Calculated properties

Compound, Space group, Theory, Remark, Result
AlAsS4, "I-4, tetragonal", r2SCAN + SOC, -, valence spin splitting 13 meV; conduction spin splitting 0.00 meV
FeMn2NSn, "P4/mmm, tetragonal", r2SCAN meta-GGA, -, reflectance (450 nm) 47 %; reflectance (550 nm) 50 %; reflectance (633 nm) 52 %; reflectance (650 nm) 53 %
L12 CrPt3, -, r2SCAN meta-GGA, "metallic, and in good metals electrons carry most of the heat", electronic thermal conductivity by Wiedemann Franz at 300 K (PBEsol) 25 W/(m K); bulk over shear modulus 2.63; longitudinal sound speed 4.47 km/s; transverse sound speed 2.25 km/s; mean sound speed 2.52 km/s; Debye temperature 305 K; minimum lattice thermal conductivity 0.83 W/(m K)
InNbRh, "P6_3/mmc, hexagonal", r2SCAN meta-GGA, -, "electrons per atom (filled shells, In 5p) 2.2; band centre from the Fermi level (filled shells, In 5p) -3.40 eV"
F6Fr2ScTl, "Fm-3m, cubic", HSE06 hybrid DFT, -, theoretical band gap 6.3 eV
CuEuLaO4, "I4mm, tetragonal", r2SCAN meta-GGA, -, electron effective mass 0.84 electron masses
Au4Cu2Ga, "I4/mmm, tetragonal", r2SCAN meta-GGA, -, shear modulus 25.1 GPa; Young's modulus 70.8 GPa; Poisson ratio 0.41; density 14.2 g/cm³; hydrostatic bulk modulus 133 GPa; universal anisotropy index 6.6
NiRuSn2Ta2, "I-42d, tetragonal", r2SCAN shifted to the HSE06 gap, -, theoretical onset above band gap 0.62 eV; onset of direct absorption at 10 per μm 1.81 eV; direct absorption at 589 nm 49 per μm; efficiency of an ideal solar cell 0.5 μm thick by direct absorption 12.9 %
Al2LaRh, "Cmcm, orthorhombic", r2SCAN meta-GGA, -, nearest neighbours (Rh–Al) 2.57 Å; nearest neighbours (La–Rh) 2.80 Å
CaPS4, "P-1, triclinic", r2SCAN+rVV10, -, gap slope with pressure -64.1 meV/GPa; theoretical gap slope with log volume 0.93 eV; theoretical least direct gap slope with log volume 1.17 eV; hydrostatic bulk modulus 14.4 GPa
As4FeV3, "Pm, monoclinic", r2SCAN meta-GGA, -, formation energy -0.5 eV per atom
Bi2ClCrSe4, "C2/m, monoclinic", r2SCAN+rVV10 shifted to the HSE06 gap, -, refractive index at long wavelengths 3.31; electronic permittivity 11.0; refractive index at 589 nm 4.26; birefringence at long wavelengths 0.288; birefringence at 589 nm 0.995; onset of direct absorption at 1 per μm 1.91 eV
AgCo3NiO8, "C2/m, monoclinic", r2SCAN+U, -, elastic constant (C46) -2.6 GPa
GaMnNb, "Imma, orthorhombic", r2SCAN meta-GGA, -, formation energy -0.3 eV per atom
MnScSi2, "Pbam, orthorhombic", r2SCAN meta-GGA, "metallic, and in good metals electrons carry most of the heat", bulk over shear modulus 1.11; longitudinal sound speed 7.31 km/s; transverse sound speed 4.67 km/s; mean sound speed 5.13 km/s; Debye temperature 622 K; minimum lattice thermal conductivity 1.5 W/(m K)
AgCeSb2, "P4/nmm, tetragonal", r2SCAN+rVV10, -, nearest neighbours (Ag–Sb) 2.87 Å; nearest neighbours (Sb–Sb) 3.08 Å; nearest neighbours (Ce–Sb) 3.23 Å
LaPd2Sc, "R-3m, rhombohedral", r2SCAN meta-GGA, -, interband ε2 (3 eV) 11; interband ε2 (5 eV) 8.1
W2Rh3B5, Imm2, r2SCAN meta-GGA, -, formation energy -0.4 eV per atom
MgZrZn17, R3m, r2SCAN meta-GGA, -, absorption of a small sphere in water (400 to 700 nm) 7.9 μm²/μm³; absorption of a small sphere in water (700 to 1350 nm) 3.3 μm²/μm³
Co12Pt17, I-43m, r2SCAN meta-GGA, -, site moments (Co) 2.23 μB
LaAu2Sn2, P4/nmm, r2SCAN meta-GGA, -, interband ε2 (3 eV) 13; interband ε2 (5 eV) 6.9
Zr2SeS2, C2/m, r2SCAN meta-GGA, -, wavelength (dip in reflectance) 510 nm; reflectance (dip in reflectance) 21 %
CsH2NaS2, "I4/m, tetragonal", r2SCAN meta-GGA, -, field gradient Vzz (S) 18.0 ×10²¹ V/m²; field gradient's asymmetry (S) 0.08; quadrupole coupling size (S) 30.1 MHz; highest NQR line (S) 15.1 MHz
FeRuSb6, "C2/m, monoclinic", r2SCAN+rVV10, -, states at the Fermi level 0.18 per eV per atom
PtSnZr, "P6_3mc, hexagonal", r2SCAN meta-GGA, -, resistivity times mean free path along worst axis 134 ×10⁻¹⁶ Ω m²
Ni3Pr7, "P6_3mc, hexagonal", r2SCAN meta-GGA, -, mean Bader basin volume (Pr) 28.4 Å³; mean Bader basin volume (Ni) 26.2 Å³
Ce3HfRb4Se8, "R-3m, rhombohedral", r2SCAN+rVV10, -, states at the Fermi level per eV per atom of its element (Ce 5d) 0.49; states at the Fermi level per eV per atom of its element (Ce 4f) 1.02; states at the Fermi level per eV per atom of its element (Hf 5d) 2.12; states at the Fermi level per eV per atom of its element (Se 4p) 0.051
Au2Bi2Ge, "P-1, triclinic", HSE06 hybrid DFT, -, theoretical band gap 0.0 eV
Rh2Sm, "Fd-3m, cubic", r2SCAN meta-GGA, -, bulk modulus 161 GPa
Cs6PbCl8, R-3, r2SCAN+rVV10, -, mean Bader basin volume (Cs) 37.4 Å³; mean Bader basin volume (Pb) 23.9 Å³; mean Bader basin volume (Cl) 35.8 Å³
As2O7RbSc, "P2_1/c, monoclinic", r2SCAN shifted to the HSE06 gap, -, refractive index at long wavelengths 1.67; electronic permittivity 2.80; refractive index at 589 nm 1.69; birefringence at long wavelengths 0.023; birefringence at 589 nm 0.024; Abbe number 49
B2Fe3Hf, "P6/mmm, hexagonal", r2SCAN meta-GGA, -, shear modulus 131 GPa; Young's modulus 331 GPa; Poisson ratio 0.26; density 9.66 g/cm³; hydrostatic bulk modulus 232 GPa; universal anisotropy index 0.16